Simulation summary

* AlAg<sub>2</sub>Ba [R-3m]: DFT-r2SCAN basal-plane ρλ 11.32 10⁻¹⁶ Ω m², ρλ along the c-axis 65.29 10⁻¹⁶ Ω m²
* Pt<sub>4</sub>Zr<sub>3</sub>P<sub>4</sub> [I-42m]: DFT-r2SCAN E<sub>form</sub> -0.9 eV/atom
* theta-Al<sub>2</sub>O<sub>3</sub>: DFT-r2SCAN minimum optical phonon frequency ω<sub>min</sub> at the Γ point (imaginary modes negative) 201.2 cm-1, Tr(κ<sub>L</sub>)/3 at 300 K 39.55 W m⁻¹ K⁻¹, mean phonon thermal conductivity κ<sub>ph</sub> at 300 K, excluding phonon-isotope scattering 39.62 W m⁻¹ K⁻¹ [experimental value: Al2O3 (α, R-3c): thermal conductivity = 36 W/(m K) (300 K)]
* Ru<sub>2</sub>BaP<sub>2</sub> [Fmmm]: DFT-HSE06 V/N 20 Å^3/atom
* ordered Mg<sub>0.25</sub>Cd<sub>0.75</sub>S [P3m1], +3% uniaxial strain along [0001]: DFT-PBEsol V/N 24 Å^3/atom
* Al<sub>4</sub>PtSi [R-3m]: revTPSS computed energy band gap 0.0 eV
* Au<sub>2</sub>LaSrP<sub>2</sub> [P-3m1], -3.6% uniaxial strain along [11-20]: HSE12s computed energy band gap 0.0 eV
* GaMn [Cmcm], +2.4% shear strain between [100] and [010]: DFT-r2SCAN average DOS within approximately ±0.2 eV of the Fermi level 0.539 states/eV per atom, Fermi velocity averaged over the Fermi surface 5.177 10⁵ m/s, electron spin polarization in an energy window around E<sub>F</sub> -47.05 %, maximum spin magnetic moment on a single atom 3.565 Bohr magnetons, strain energy E<sub>s</sub> 0.925 meV/atom, stress in shear 0.832 GPa
* BiSeO [I4/mmm], at 2 GPa: N12-SX computed energy band gap 1.2 eV
* Hf2Ti2O [P4/mmm], +1% uniaxial strain along [110]: MGGAC average DOS within approximately ±0.2 eV of the Fermi level 0.632 states/eV per atom
* InPd<sub>2</sub>Y [Fm-3m]: DFT (LDA) average DOS within approximately ±0.2 eV of the Fermi level 0.491 states/eV per atom, Fermi velocity averaged over the Fermi surface 6.916 10⁵ m/s
* Zr<sub>4</sub>N<sub>3</sub>O [Cmmm]: DFT-PBEsol Debye temperature (elastic) 618.5 K
* In5P3As2 [I-4m2]: GFN1-xTB (tight binding) minimum optical phonon frequency ω<sub>min</sub> at the Γ point (imaginary modes negative) 30.33 cm-1
* rock-salt AlSb [Fm-3m]: DFT-r2SCAN unit-cell parameter a 5.726 Å, D<sub>calc</sub> 5.263 g/cc, ⟨d<sub>NN</sub>⟩ 2.863 Å, mean separation ⟨d⟩ between antimony and its 6 closest neighbors 2.863 Å [experimental value: AlSb (cubic, F-43m): density = 4.26 g/cm³ (298 K)]
* Ga<sub>3</sub>Al<sub>3</sub>InP<sub>4</sub>Sb<sub>3</sub> [Cm], +1.5% biaxial strain in the (001) plane: DSH computed energy band gap 1.0 eV
* LiAgTe [F-43m]: DFT-PBEsol computed energy band gap 0.3 eV
* CuAgCoTi [P4mm]: HSEsol computed energy band gap 0.0 eV
* ZrHf<sub>2</sub>S<sub>2</sub>Te<sub>2</sub>Se<sub>2</sub> [C2/m]: PET-MAD-S 1.6 (machine-learned potential) (remark: doubtful: it includes the strain energy of another functional's geometry) E<sub>form</sub> -1.5 eV/atom
* Au<sub>6</sub>PdCd [I4/mmm], at 2 GPa: rVV10 V/N 18 Å^3/atom
* Ge<sub>5</sub>SnS<sub>5</sub>Te [P3m1]: MACE-MPA-0 (machine-learned potential) (remark: doubtful: it relaxed to a cell whose proportions differ from the given one's by over 8%) E<sub>form</sub> -0.2 eV/atom
* GaV [Cmcm], -1.5% biaxial strain in the (001) plane: DFT-r2SCAN average DOS within approximately ±0.2 eV of the Fermi level 0.440 states/eV per atom, Fermi velocity averaged over the Fermi surface 3.064 10⁵ m/s, strain energy E<sub>s</sub> 4.604 meV/atom, mean biaxial stress (tension positive) -3.723 GPa
* AlZr<sub>2</sub>Y [P4/mmm]: DFT-r2SCAN minimum optical phonon frequency ω<sub>min</sub> at the Γ point (imaginary modes negative) 137.5 cm-1, phonon-induced electrical resistivity parallel to the basal plane at 300 K 60.50 μΩ cm, phonon resistivity ρ<sub>ph</sub> parallel to c at T = 300 K 40.45 μΩ cm, λ 0.375, mean free path of electrons at 300 K 5.078 nm
* Cd5Se3Te2 [Imm2]: bond-order (force field) (remark: without LO-TO splitting) highest Γ-point phonon frequency 222 cm-1
* Al<sub>2</sub>InScO<sub>6</sub> [P-3m1]: MACE-MPA-0 (machine-learned potential) (remark: without LO-TO splitting) highest Γ-point phonon frequency 738 cm-1